hybrid DFT (HSE06) run on TiCaF6 [C2/m], (100) slab, film thickness 4.1 Å finished: ionization potential (IP) = 10.5 eV
DFT (r2SCAN) run on BaO3 [Aea2], (010) surface, 7.1 Å film finished: ionization potential (IP) = 4.6 eV
TASK run on NbAuS3 [P21/m], two-dimensional crystal, layer number N = 1 finished: ionization potential (IP) = 5.7 eV
hybrid DFT (HSE06) run on AuAsTe [C2/m], (001) slab, film thickness 13.1 Å finished: ionization potential (IP) = 4.8 eV
r2SCAN+D3(BJ)-ATM run on Mg5SrP4 [P-3m1], (11-20) slab, film thickness 8.4 Å finished: ionization potential (IP) = 4.5 eV
hybrid DFT (HSE06) run on MgLiCsS2 [I-4m2], (100) slab, film thickness 8.3 Å finished: ionization potential (IP) = 5.7 eV
DFT (LDA) run on RbHgF2Br [P21/m], (110) surface, 11.7 Å film finished: ionization potential (IP) = 6.6 eV
DFT-PBEsol run on Ca2SrN2 [P-3m1], (11-20) slab, film thickness 7.9 Å finished: ionization potential (IP) = 2.7 eV
DFT (r2SCAN) run on Hg2Cd3S2Te3 [Cm], (010) slab, film thickness 6.6 Å finished: ionization potential (IP) = 5.6 eV
vdW-DF3-opt1 run on Zn3CdSe2Te2 [R3m], (11-20) slab, film thickness 4.2 Å finished: ionization potential (IP) = 5.7 eV
MS-PBEl run on Ge5S2SeTe2 [Cm], (010) surface, 4.0 Å film finished: ionization potential (IP) = 5.0 eV
DFT-PBEsol run on SrS3, (100)-oriented film, t ≈ 13 Å, outermost S atoms replaced with Se finished: ionization potential (IP) = 5.3 eV
hybrid DFT (HSE06) run on CdZn4S2Te3 [Cm], (010) surface, 8.3 Å film finished: ionization potential (IP) = 6.1 eV
sX-LDA run on Sr4SbBr5 [C2/m], (100) slab, film thickness 9.2 Å finished: ionization potential (IP) = 4.0 eV
hybrid DFT (HSE06) run on Ag2SrGeS4 [I222], (001) slab, film thickness 3.8 Å finished: ionization potential (IP) = 6.2 eV
DFT (r2SCAN) run on BiSeBr, two-dimensional crystal (remark: doubtful) finished: ionization potential (IP) = 6.5 eV
EV93 run on InCdTlBr6, (11-20)-oriented film, slab thickness of about 10 Å finished: ionization potential (IP) = 6.6 eV
sX-LDA run on Cu2ZnI4 [I-42m], (101) surface, 15.9 Å film finished: ionization potential (IP) = 6.7 eV
TASK run on SnS2 [R-3m], two-dimensional crystal, layer number N = 1 finished: ionization potential (IP) = 7.3 eV [expt.: SnS2 (P-3m1): ionisation energy = 6.54 eV]
HISS run on Re2SSe2Te [P-1], sheet, 1 layer finished: ionization potential (IP) = 5.8 eV
DFT-PBEsol run on NaLiZnTe2 [P3m1], (11-20) surface, 11.0 Å film finished: ionization potential (IP) = 4.9 eV
rMGGAC run on Cr2TeO6, (001)-oriented film, slab thickness of about 9 Å finished: ionization potential (IP) = 7.3 eV
hybrid DFT (HSE06) run on VAgK2Se4 [Fddd], (100) slab, film thickness 7.3 Å (remark: doubtful) finished: ionization potential (IP) = 4.5 eV
MS0 run on Ga3AlN2As2 [Cm], (010) surface, 8.9 Å film finished: ionization potential (IP) = 4.7 eV